Simulation summary

| Formula | Case | Functional | Average distance between the defect Si atom and 3 neighboring O atoms [Å] |
|---|---|---|---|
| zircon-type hafnium silicate | yttrium-on-hafnium substitution neighboring silicon on the hafnium site, charge -2, C1 symmetry | RPBE at r2SCAN's lattice | 1.769 |